crystal & symmetry & system & observed & theory & remark & result \\
\hline
HfPTa$_2$ & I$\bar{4}$, tetragonal & - & - & DFT (r2SCAN) & - & formation energy per atom -0.7 eV atom⁻¹ \\
InSe & R3m, rhombohedral & - & smallest direct gap = 1.35 eV (rhombohedral), density = 5.59 g/cm³ (rhombohedral) & HSE06+D3 & - & computed minimum vertical gap between the valence and conduction bands 1.13 eV; ρ 5.72 g/cm^3; formation energy with respect to competing phases 7 meV atom⁻¹ \\
MgSn2O5 & Cmcm & - & - & r2SCANh & - & net spin moment 0.0 μB per atom \\
AlCu$_2$InTe$_4$ & I$\bar{4}$, tetragonal & - & - & r2SCAN+rVV10 & - & κ$_{lat}$ along the a axis at room temperature from the phonon Boltzmann equation in r2SCAN 8.50 W/(m K); lattice thermal conductivity along the b axis at room temperature (BTE, r2SCAN) 8.50 W/(m K); lattice thermal conductivity κ$_L$ in the c direction at room temperature from the phonon BTE with the r2SCAN functional 7.85 W/(m K); κ-weighted median phonon MFP (r2SCAN, BTE, 300 K) 185.8 nm; average lattice thermal conductivity κ$_L$ at room temperature without isotope scattering (Boltzmann transport equation, r2SCAN) 8.40 W/(m K); Γ$_{4ph}$/Γ$_{total}$ of heat-carrying phonons at room temperature (r2SCAN, BTE) 16.7 % \\
Zn3Te2Se & Cc & - & - & hybrid DFT (HSE06) & - & computed energy band gap 2.2 eV \\
CdSe & P6$_3$mc, hexagonal & - & - & hybrid DFT (HSE06) & - & phonon thermal conductivity in the direction of highest conductivity at room temperature from HSE06 Boltzmann transport calculations 7.56 W/(m K) \\
AgSnTe$_2$ & P4/mmm, tetragonal & - & - & DFT (r2SCAN) & - & formation energy per atom -0.1 eV atom⁻¹ \\
C$_5$Hf$_4$Ti & R$\bar{3}$m, rhombohedral & - & - & DFT (r2SCAN) & - & formation energy per atom -1.0 eV atom⁻¹ \\
kesterite Ag$_2$GeS$_4$Zn & - & - & Ag2GeS4Zn (tetragonal, I-42m): band gap = 2.5 eV & DFT (r2SCAN) & - & computed energy band gap 1.4 eV \\
FeO$_9$P$_3$(11$\bar{1}$) surface & Cc, monoclinic & - & - & r2SCAN+U & perhaps lowered by a distortion & surface formation energy 1.0 J/m2 \\
O$_{10}$P$_2$Pb$_2$U & P$\bar{1}$, triclinic & - & - & DD-r2SCANH with spin-orbit coupling & - & offset of the lowest direct gap above the band gap computed with DD-r²SCANH 0.00 eV \\
Al2Ge4O11 & P-1 & - & - & r2SCAN+rVV10 & - & shear modulus 36 GPa; Young's modulus (Y) 89 GPa \\
CaO$_3$Si & P2$_1$/c, monoclinic & - & CaO3Si (wollastonite, triclinic, P-1): density = 2.84 g/cm³ & DFT (r2SCAN) & - & ρ 3.15 g/cm^3; formation energy with respect to competing phases 30 meV atom⁻¹; atomization energy per atom 6.30 eV atom⁻¹ \\
A15 SbTa$_3$ & - & - & - & Ziman's formula (on r2SCAN's electron-phonon coupling, with PBEsol's spin-orbit correction) & - & d ln ρ$_e$-ph/dT at room temperature (r2SCAN, SOC-corrected where applicable) 0.355 % per K \\
Ga$_2$MnSe$_4$ & I$\bar{4}$, tetragonal & - & - & DFT (r2SCAN) & - & shear modulus 21 GPa; Young's modulus (Y) 54 GPa \\
Bi2FeO6 & P321 & - & - & r2SCAN+U & - & ρ 8.12 g/cm^3; formation energy with respect to competing phases 36 meV atom⁻¹; D(E$_F$) 0.06 per eV per atom \\
CdInPS & R3m, rhombohedral & - & - & strained cells' levels (r2SCAN, without spin-orbit coupling) & - & valence-band deformation potential 2.4 eV \\
Mg$_7$Tl$_2$ & P$\bar{3}$1m, trigonal & - & - & the bands' velocities (r2SCAN, with PBEsol's spin-orbit correction) & - & Drude plasma frequency calculated with r2SCAN 5.53 eV \\
sudburyite (PdSb) & P6$_3$/mmc, hexagonal & - & - & DFT (r2SCAN) & - & a* minus b* in the CIE L*a*b* colour space -13.2 \\
Ba$_2$CaRh & C2/m, monoclinic & - & - & r2SCAN+rVV10 & - & ρ 4.13 g/cm^3; formation energy with respect to competing phases 49 meV atom⁻¹; atomization energy per atom 3.30 eV atom⁻¹; D(E$_F$) 0.78 per eV per atom \\
Cd5OS4 & Cmc21 & - & - & DFT (r2SCAN) & - & clamped-ion permittivity ε$_∞$ computed with the r2SCAN functional 5.60 \\
HfZn$_4$Zr$_5$ & P4mm, tetragonal & - & - & DFT (r2SCAN) & - & ρ 7.65 g/cm^3; formation energy with respect to competing phases 13 meV atom⁻¹; atomization energy per atom 4.32 eV atom⁻¹; D(E$_F$) 0.57 per eV per atom \\
Al$_3$IrSc$_3$Si$_2$ & P$\bar{6}$2m, hexagonal & - & - & DFT (PBEsol) & - & shear modulus 87 GPa; Young's modulus (Y) 210 GPa \\
Sr3GeN3 & R-3 & (3-2-12) surface & - & DFT (r2SCAN) & - & surface formation energy 0.7 J/m2 \\